{"compound": "OsCsF6", "space_group": "R-3, #148", "method": "GGA-PBEsol", "shear modulus (Hill average) [GPa]": 5.76, "Young's modulus (Hill average) [GPa]": 14.43, "elastic constant C11 [GPa]": 19.61, "elastic constant C12 [GPa]": 4.46, "elastic constant C13 [GPa]": 3.74, "elastic constant C33 [GPa]": 24.82}
{"compound": "ZnRh2Ti", "space_group": "Pmmm, #47", "method": "GGA-PBEsol", "lowest optical phonon at the zone centre (negative if imaginary) [cm⁻¹]": 142.3, "resistivity from phonons at 300 K (in the basal plane) [μΩ cm]": 13.92, "resistivity from phonons at 300 K (along c) [μΩ cm]": 95.98, "electron-phonon coupling constant λ": 0.093, "electrons' mean free path at 300 K [nm]": 23.73}
{"compound": "Cu2HgGeS2Te2", "space_group": "Fmm2", "method": "GGA-PBEsol", "volume [Å³/atom]": 23.5}
{"compound": "LaCu2Sn3", "space_group": "P6/mmm", "method": "r2SCAN meta-GGA", "volume [Å³/atom]": 22.6}
{"compound": "ε-MoO3", "system": "+0.75% uniaxial strain along [001]", "lab value": "unstrained MoO3 (Pnma): band gap 2.9 eV (direct)", "method": "HSE06 hybrid DFT", "theoretical band gap [eV]": 3.28}
{"compound": "layered perovskite MgRb2F4", "system": "+1% uniaxial strain along [100]", "method": "r2SCAN+D3(BJ)", "energy relative to the unstrained cell [meV/atom]": 0.271, "uniaxial stress, positive in tension [GPa]": 0.801}
{"compound": "Sn2CdPbTe4", "space_group": "P2/m, #10", "system": "-1.6% uniaxial strain along [001]", "method": "r2SCAN meta-GGA", "lowest optical phonon at the zone centre (negative if imaginary) [cm⁻¹]": 15.08}
{"compound": "ZrLu3", "space_group": "Pm-3m, #221", "method": "HSE06 hybrid DFT", "theoretical band gap [eV]": 0.00}
{"compound": "CdSr2P2", "space_group": "P3m1, #156", "method": "GGA-PBEsol", "bulk modulus [GPa]": 39}
{"compound": "CuNiRu", "space_group": "P4mm, #99", "method": "r2SCAN meta-GGA", "density of states within about 0.2 eV of the Fermi level [states/eV per atom]": 0.945, "spin polarisation near the Fermi level [%]": 1.17, "largest spin moment on one atom [μB]": 1.283}
{"compound": "PbSi3CGe3", "space_group": "R3m, #160", "method": "HSE06 hybrid DFT", "density of states within about 0.2 eV of the Fermi level [states/eV per atom]": 0.026}
{"compound": "hexagonal CdTe", "system": "-0.75% biaxial strain in the (11-20) plane", "lab value": "unstrained CdTe (F-43m): refractive index 2.6 (at 10000 nm); unstrained CdTe (phase not stated): electronic permittivity 7.2 (80 K)", "method": "GGA-PBEsol", "remark": "doubtful", "mean electronic relative permittivity": 8.859, "long-wavelength refractive index (mean over directions)": 2.976}
{"compound": "KIrSe2", "space_group": "P-3m1", "method": "r2SCAN meta-GGA", "lattice constant a [Å]": 3.857, "lattice constant c [Å]": 7.195, "density [g/cm³]": 6.972, "mean distance to the nearest neighbour [Å]": 2.717}
{"compound": "Ag2CuTa4", "space_group": "Cmmm, #65", "method": "GGA-PBEsol", "density of states within about 0.2 eV of the Fermi level [states/eV per atom]": 0.800, "shear modulus (Hill average) [GPa]": 78.76, "Young's modulus (Hill average) [GPa]": 208.4, "Poisson's ratio (Hill average)": 0.323, "longitudinal speed of sound in a polycrystal [km/s]": 4.557, "transverse speed of sound in a polycrystal [km/s]": 2.330}
{"compound": "LiSr2AgO4", "space_group": "P4/mmm", "system": "-1.5% uniaxial strain along [001]", "method": "HSE06 hybrid DFT", "lowest optical phonon at the zone centre (negative if imaginary) [cm⁻¹]": 101.9}
{"compound": "Sb3P", "space_group": "P-1, #2", "method": "r2SCAN+D3(BJ)", "density [g/cm³]": 5.717, "mean distance to the nearest neighbour [Å]": 2.560, "lattice constant a [Å]": 6.221, "lattice constant b [Å]": 6.305, "lattice constant c [Å]": 6.308, "mean distance from the Sb site to its 3 nearest neighbours [Å]": 2.779}